Relaxed structures from a DFT study of the In vacancy at the P core of the Lomer edge dislocation in InP (F-43m)

They can include metastable forms and reference structures, such as a clean host or a free molecule. Learned potentials proposed many of the starting structures, and made any amorphous part.

The defect in the dipole's cell (In279P280, charge +1), relaxed in r2SCAN:
559
Lattice="20.6708 -20.9767 -2.0937 20.6722 20.9767 2.0832 0 0 16.707" pbc="T T T"
In 13.064 -12.519 -0.051
In 9.664 -1.144 -0.072
In 12.398 -1.146 -0.074
In 20.671 -18.752 -0.006
P 18.693 -17.209 -0.005
P 22.836 -17.249 -0.007
In 21.231 -12.779 -0.01
In 25.381 -12.804 -0.01
In 17.171 -12.667 -0.017
P 27.545 -11.356 -0.009
P 23.325 -11.273 -0.009
P 19.246 -11.211 -0.01
P 11.03 -11.058 0.004
P 15.171 -11.147 -0.03
In 8.943 -6.923 -0.007
In 13.111 -6.923 -0.012
In 17.199 -6.842 -0.006
In 21.216 -6.742 -0.008
In 25.371 -6.74 -0.01
In 29.592 -6.659 -0.008
In 33.804 -6.659 -0.01
P 11.027 -5.551 -0.03
P 6.935 -5.422 -0.016
P 15.12 -5.426 -0.019
P 19.131 -5.232 -0.009
P 23.25 -5.225 -0.009
P 27.427 -5.185 -0.012
P 35.967 -5.178 -0.012
P 31.701 -5.076 -0.009
In 5.691 -0.821 -0.018
In 16.374 -0.822 -0.022
In 1.53 -0.746 -0.008
In 20.536 -0.747 -0.017
In 24.767 -0.7 -0.027
In 38.654 -0.719 -0.019
In 29.111 -0.629 0.032
In 34.358 -0.628 -0.005
P 9.121 -2.622 1.983
P 12.94 -2.625 1.981
In 8.526 2.047 2.047
In 13.533 2.044 2.046
In 29.904 2.67 2.039
P 20.204 -20.196 2.084
In 23.106 -15.774 2.082
In 18.979 -15.743 2.082
P 25.27 -14.312 2.081
P 21.089 -14.248 2.082
P 17.096 -14.081 2.083
In 19.285 -9.761 2.079
In 23.357 -9.767 2.079
In 27.547 -9.802 2.079
In 11.034 -9.678 2.096
In 15.202 -9.741 2.061
P 8.92 -8.321 2.08
P 13.137 -8.317 2.079
P 17.245 -8.271 2.077
P 25.446 -8.266 2.078
P 21.305 -8.225 2.079
P 29.623 -8.22 2.079
In 11.03 -4.229 2.089
In 7.026 -4.021 2.068
In 15.035 -4.024 2.064
In 18.93 -3.769 2.079
In 23.054 -3.728 2.074
In 27.287 -3.676 2.081
In 36.107 -3.662 2.078
In 31.696 -3.536 2.09
P 5.251 -2.26 2.078
P 16.81 -2.264 2.074
P 20.904 -2.215 2.074
P 25.083 -2.194 2.067
P 29.391 -2.158 2.098
P 38.323 -2.2 2.073
P 34.007 -2.123 2.081
In 4.195 2.21 2.074
In 17.862 2.207 2.072
In 22.052 2.221 2.085
In 37.241 2.25 2.079
In 26.15 2.269 2.078
In 33.426 2.767 2.06
P 11.029 3.234 2.076
P 6.462 3.618 2.09
P 15.595 3.616 2.088
P 19.888 3.727 2.082
P 24.019 3.772 2.081
P 27.846 4.092 2.062
P 35.541 4.073 2.075
P 31.632 4.462 2.051
In 8.944 8.018 2.082
In 13.114 8.017 2.08
In 17.346 8.169 2.078
In 21.492 8.194 2.072
In 25.543 8.312 2.066
In 29.593 8.58 2.128
P 11.029 9.6 2.083
P 15.182 9.619 2.081
P 19.399 9.704 2.079
P 23.468 9.772 2.074
P 27.481 9.907 2.089
In 17.353 14.241 2.082
In 21.507 14.24 2.081
In 25.515 14.16 2.082
P 19.474 15.755 2.082
P 23.582 15.765 2.08
In 31.678 5.798 4.145
In 20.683 -18.754 4.174
P 18.71 -17.205 4.172
P 22.845 -17.247 4.172
In 21.246 -12.773 4.171
In 25.388 -12.801 4.17
In 17.194 -12.653 4.173
In 13.113 -12.466 4.174
P 27.548 -11.354 4.169
P 23.335 -11.267 4.17
P 19.266 -11.2 4.173
P 11.021 -11.084 4.174
P 15.213 -11.108 4.173
In 8.923 -6.944 4.174
In 13.14 -6.942 4.173
In 17.188 -6.853 4.171
In 21.212 -6.745 4.168
In 25.361 -6.748 4.17
In 29.586 -6.667 4.171
In 33.809 -6.668 4.171
P 11.03 -5.594 4.173
P 6.941 -5.409 4.173
P 15.119 -5.409 4.171
P 19.121 -5.239 4.168
P 23.244 -5.224 4.165
P 27.417 -5.195 4.17
P 35.971 -5.183 4.166
P 31.701 -5.09 4.174
In 9.086 -1.51 4.174
In 12.971 -1.514 4.173
In 1.527 -0.759 4.175
In 5.624 -0.822 4.174
In 16.433 -0.828 4.171
In 20.526 -0.769 4.17
In 24.73 -0.733 4.165
In 29.004 -0.666 4.169
In 38.673 -0.733 4.165
In 34.388 -0.647 4.167
P 7.938 0.67 4.174
P 14.118 0.667 4.173
P 3.709 0.783 4.176
P 18.345 0.778 4.173
P 22.517 0.773 4.173
P 26.732 0.833 4.168
P 36.665 0.828 4.17
P 30.57 1.374 4.184
P 32.801 1.386 4.166
In 11.027 4.833 4.173
In 6.653 5.122 4.175
In 15.401 5.12 4.172
In 19.615 5.2 4.17
In 23.735 5.235 4.169
In 27.705 5.503 4.154
In 35.668 5.502 4.163
P 13.134 6.449 4.173
P 8.921 6.45 4.174
P 17.452 6.664 4.172
P 21.626 6.732 4.171
P 25.611 6.905 4.169
P 29.591 7.144 4.176
P 33.774 7.129 4.161
In 11.027 11.166 4.173
In 15.177 11.174 4.17
In 19.362 11.212 4.167
In 23.431 11.221 4.164
In 27.484 11.294 4.177
P 17.274 12.715 4.169
P 25.443 12.749 4.174
P 13.103 12.757 4.171
P 21.412 12.757 4.167
In 19.679 17.244 4.168
In 23.794 17.225 4.165
P 21.819 18.772 4.165
P 20.209 -20.2 6.26
In 23.104 -15.773 6.262
In 18.979 -15.743 6.262
P 25.269 -14.313 6.257
P 21.088 -14.247 6.26
P 17.095 -14.081 6.263
In 19.285 -9.758 6.265
In 23.354 -9.768 6.262
In 27.544 -9.804 6.26
In 11.034 -9.677 6.252
In 15.203 -9.739 6.284
P 8.92 -8.32 6.269
P 13.137 -8.315 6.268
P 17.245 -8.268 6.268
P 25.443 -8.269 6.26
P 21.305 -8.221 6.263
P 29.621 -8.224 6.259
In 11.028 -4.232 6.258
In 7.024 -4.024 6.279
In 15.032 -4.028 6.28
In 18.921 -3.777 6.261
In 23.04 -3.742 6.259
In 27.276 -3.68 6.258
In 36.111 -3.667 6.256
In 31.692 -3.531 6.257
P 5.252 -2.261 6.27
P 16.804 -2.266 6.268
P 20.893 -2.224 6.262
P 25.065 -2.208 6.259
P 38.329 -2.207 6.255
P 29.372 -2.14 6.258
P 34.011 -2.124 6.256
In 8.528 2.045 6.302
In 13.527 2.042 6.3
In 4.202 2.208 6.278
In 17.852 2.204 6.274
In 22.038 2.218 6.262
In 26.131 2.249 6.259
In 37.262 2.252 6.256
In 29.912 2.753 6.256
In 33.456 2.756 6.258
P 11.027 3.234 6.27
P 6.467 3.618 6.26
P 15.587 3.616 6.258
P 19.877 3.727 6.261
P 24.008 3.771 6.26
P 27.816 4.087 6.258
P 35.561 4.076 6.257
P 31.683 4.476 6.257
In 8.945 8.019 6.265
In 13.108 8.018 6.264
In 17.334 8.174 6.261
In 21.47 8.207 6.26
In 25.517 8.332 6.259
In 29.586 8.53 6.258
P 11.027 9.602 6.262
P 15.174 9.623 6.261
P 19.382 9.715 6.26
P 23.446 9.786 6.259
P 27.488 9.89 6.259
In 17.358 14.236 6.26
In 21.51 14.233 6.258
In 25.514 14.169 6.258
P 19.478 15.753 6.257
P 23.581 15.77 6.257
P 9.12 -2.624 6.364
P 12.937 -2.626 6.364
In 20.67 -18.752 8.348
P 22.833 -17.251 8.348
P 18.692 -17.209 8.348
In 25.379 -12.805 8.35
P 27.543 -11.357 8.349
P 11.03 -11.057 8.344
In 25.362 -6.746 8.348
In 29.586 -6.666 8.346
In 33.809 -6.667 8.344
P 27.418 -5.194 8.347
P 35.97 -5.181 8.347
P 31.701 -5.089 8.341
In 29.004 -0.666 8.347
In 38.676 -0.733 8.345
In 34.389 -0.647 8.345
P 22.512 0.769 8.346
P 36.667 0.827 8.34
P 30.57 1.374 8.329
P 32.801 1.385 8.348
P 17.453 6.663 8.348
P 21.628 6.733 8.349
P 25.612 6.905 8.348
P 29.591 7.144 8.34
In 27.484 11.295 8.34
P 25.443 12.751 8.343
In 19.685 17.238 8.348
In 21.23 -12.778 8.354
In 17.17 -12.665 8.362
In 13.064 -12.518 8.398
P 23.323 -11.272 8.35
P 19.246 -11.209 8.354
P 15.17 -11.146 8.375
In 8.942 -6.922 8.357
In 13.11 -6.923 8.36
In 17.198 -6.84 8.354
In 21.215 -6.74 8.353
P 11.026 -5.55 8.379
P 6.935 -5.421 8.366
P 15.118 -5.425 8.367
P 19.13 -5.229 8.355
P 23.248 -5.221 8.355
In 9.662 -1.151 8.421
In 12.395 -1.153 8.421
In 1.542 -0.753 8.358
In 5.697 -0.825 8.367
In 16.36 -0.829 8.365
In 20.51 -0.764 8.352
In 24.727 -0.733 8.353
P 7.918 0.64 8.363
P 14.139 0.638 8.361
P 3.736 0.755 8.355
P 18.32 0.751 8.351
P 26.731 0.833 8.35
In 11.027 4.834 8.368
In 6.65 5.117 8.354
In 15.404 5.115 8.352
In 19.618 5.201 8.352
In 23.736 5.235 8.351
In 27.705 5.503 8.361
In 35.668 5.502 8.351
In 31.678 5.798 8.369
P 8.918 6.449 8.353
P 13.136 6.449 8.352
P 33.773 7.129 8.353
In 11.027 11.164 8.354
In 15.18 11.171 8.353
In 19.364 11.212 8.354
In 23.431 11.222 8.353
P 17.275 12.715 8.352
P 13.105 12.752 8.352
P 21.412 12.759 8.352
In 23.797 17.222 8.351
P 21.823 18.769 8.351
P 20.191 -20.2 10.433
In 18.932 -15.752 10.445
In 23.077 -15.779 10.441
P 21.053 -14.258 10.44
P 25.248 -14.316 10.438
P 17.036 -14.103 10.449
In 19.285 -9.758 10.439
In 23.357 -9.767 10.438
In 27.546 -9.802 10.436
In 11.022 -9.673 10.44
In 15.204 -9.716 10.443
P 8.919 -8.309 10.446
P 13.128 -8.312 10.447
P 17.253 -8.261 10.441
P 25.446 -8.266 10.438
P 21.306 -8.224 10.439
P 29.623 -8.221 10.436
In 7.051 -3.99 10.448
In 15.006 -3.992 10.449
In 18.929 -3.758 10.444
In 23.055 -3.724 10.445
In 27.288 -3.675 10.436
In 36.106 -3.66 10.435
In 31.696 -3.535 10.424
P 5.242 -2.261 10.447
P 16.816 -2.264 10.446
P 20.908 -2.212 10.445
P 29.392 -2.156 10.418
P 38.321 -2.199 10.438
P 34.006 -2.122 10.432
In 4.189 2.202 10.446
In 17.868 2.2 10.441
In 22.053 2.22 10.433
In 37.24 2.249 10.431
In 26.151 2.269 10.44
P 11.029 3.221 10.443
P 6.447 3.624 10.441
P 15.61 3.622 10.44
P 19.892 3.724 10.438
P 24.021 3.772 10.438
P 35.541 4.072 10.438
In 8.942 8.017 10.445
In 13.116 8.015 10.445
In 17.348 8.167 10.443
In 21.493 8.195 10.448
In 29.593 8.581 10.387
P 11.029 9.598 10.442
P 15.184 9.618 10.442
P 19.399 9.704 10.442
P 23.469 9.773 10.443
P 27.481 9.908 10.428
In 17.356 14.239 10.44
In 21.508 14.24 10.439
In 25.514 14.16 10.435
P 19.475 15.757 10.441
P 23.583 15.766 10.44
In 11.028 -4.115 10.451
P 9.077 -2.567 10.451
P 12.98 -2.569 10.451
P 25.085 -2.192 10.451
In 8.502 2.044 10.455
In 13.557 2.042 10.453
In 29.904 2.67 10.473
In 33.426 2.767 10.455
P 27.847 4.092 10.453
P 31.632 4.462 10.462
In 25.543 8.313 10.451
In 20.573 -18.743 12.524
P 22.774 -17.258 12.524
P 18.557 -17.216 12.525
In 21.231 -12.779 12.525
In 25.38 -12.805 12.525
In 17.176 -12.662 12.526
In 13.09 -12.48 12.527
P 27.544 -11.357 12.524
P 23.324 -11.273 12.525
P 19.25 -11.208 12.526
P 11.025 -11.061 12.528
P 15.192 -11.124 12.527
In 8.946 -6.902 12.529
In 13.104 -6.903 12.528
In 17.191 -6.833 12.527
In 21.215 -6.74 12.526
In 25.371 -6.739 12.526
In 29.592 -6.659 12.522
In 33.804 -6.659 12.522
P 11.025 -5.529 12.529
P 6.933 -5.412 12.529
P 15.119 -5.417 12.528
P 19.132 -5.232 12.527
P 23.251 -5.225 12.526
P 27.427 -5.185 12.528
P 35.967 -5.178 12.523
P 31.701 -5.076 12.523
In 9.66 -1.193 12.53
In 12.4 -1.195 12.53
In 5.704 -0.817 12.531
In 16.36 -0.818 12.53
In 1.533 -0.746 12.534
In 20.533 -0.746 12.536
In 24.766 -0.699 12.545
In 38.655 -0.718 12.529
In 29.111 -0.628 12.485
In 34.359 -0.627 12.518
P 7.93 0.632 12.529
P 14.132 0.627 12.525
P 18.338 0.749 12.522
P 3.729 0.752 12.529
P 22.552 0.774 12.518
P 26.811 0.816 12.49
P 36.633 0.827 12.515
P 32.689 1.341 12.471
In 11.032 4.823 12.532
In 6.636 5.12 12.531
In 15.431 5.116 12.532
In 19.665 5.19 12.539
In 35.603 5.476 12.55
P 8.916 6.442 12.53
P 13.149 6.44 12.53
P 17.489 6.655 12.531
P 21.686 6.711 12.534
P 25.678 6.879 12.544
P 29.593 7.248 12.49
In 11.028 11.166 12.528
In 15.179 11.174 12.528
In 19.363 11.212 12.528
In 23.43 11.227 12.525
In 27.491 11.3 12.519
P 17.275 12.716 12.528
P 25.445 12.748 12.524
P 13.103 12.757 12.529
P 21.41 12.76 12.526
In 19.679 17.248 12.53
In 23.797 17.229 12.529
P 21.818 18.771 12.529
P 30.493 1.467 12.621
In 23.811 5.206 12.555
In 27.809 5.517 12.562
In 31.532 5.714 12.628
P 33.658 7.042 12.57
P 20.189 -20.198 14.616
In 18.933 -15.752 14.605
In 23.078 -15.777 14.606
P 21.054 -14.258 14.61
P 25.252 -14.319 14.612
P 17.037 -14.103 14.603
In 19.286 -9.759 14.613
In 23.357 -9.766 14.611
In 27.549 -9.801 14.61
In 11.023 -9.673 14.616
In 15.205 -9.716 14.61
P 8.919 -8.309 14.611
P 13.128 -8.313 14.608
P 17.253 -8.262 14.612
P 25.448 -8.267 14.611
P 21.306 -8.224 14.612
P 29.624 -8.218 14.61
In 11.028 -4.114 14.606
In 7.053 -3.989 14.61
In 15.006 -3.992 14.608
In 18.93 -3.761 14.611
In 23.059 -3.729 14.612
In 27.317 -3.652 14.611
In 36.096 -3.654 14.609
In 31.676 -3.512 14.61
P 9.078 -2.565 14.609
P 12.981 -2.57 14.608
P 5.242 -2.263 14.613
P 16.818 -2.267 14.609
P 20.912 -2.219 14.613
P 25.09 -2.203 14.612
P 38.318 -2.204 14.608
P 29.398 -2.11 14.612
P 34.001 -2.111 14.61
In 8.491 2.047 14.603
In 13.594 2.045 14.601
In 4.15 2.207 14.614
In 17.962 2.207 14.61
In 22.286 2.242 14.613
In 26.681 2.253 14.612
In 37.032 2.295 14.609
In 33.018 2.684 14.611
P 11.038 3.218 14.614
P 6.425 3.621 14.616
P 15.666 3.616 14.614
P 20.028 3.708 14.614
P 24.363 3.745 14.613
P 35.202 4.046 14.61
P 28.581 4.131 14.611
P 30.861 4.223 14.61
In 8.943 8.017 14.614
In 13.116 8.015 14.613
In 17.348 8.168 14.615
In 21.49 8.196 14.613
In 25.532 8.332 14.612
In 29.582 8.576 14.611
P 11.029 9.598 14.616
P 15.184 9.619 14.615
P 19.398 9.706 14.615
P 23.458 9.782 14.612
P 27.478 9.916 14.612
In 17.353 14.242 14.616
In 21.508 14.24 14.614
In 25.522 14.165 14.612
P 19.474 15.756 14.614
P 23.582 15.763 14.613
P 30.493 1.466 16.599
In 31.532 5.714 16.592
P 7.914 0.642 16.695
P 14.15 0.638 16.695
P 3.726 0.756 16.705
P 18.341 0.752 16.704
P 22.552 0.775 16.709
P 26.811 0.816 16.735
P 36.633 0.827 16.703
In 11.032 4.833 16.684
In 6.64 5.117 16.702
In 15.427 5.112 16.697
In 19.664 5.191 16.687
In 23.811 5.207 16.671
In 27.809 5.518 16.661
In 35.603 5.476 16.67
P 8.916 6.445 16.702
P 13.149 6.443 16.7
P 17.485 6.652 16.7
P 21.685 6.711 16.692
P 25.677 6.879 16.679
P 33.659 7.042 16.65
P 29.594 7.248 16.732
In 11.028 11.168 16.702
In 15.177 11.175 16.702
In 19.363 11.213 16.701
In 23.43 11.227 16.7
In 27.491 11.299 16.705
P 17.274 12.715 16.702
P 25.445 12.748 16.701
P 13.103 12.758 16.703
P 21.41 12.76 16.701
In 19.678 17.246 16.701
In 23.797 17.228 16.698
P 21.816 18.769 16.7
P 32.69 1.34 16.751
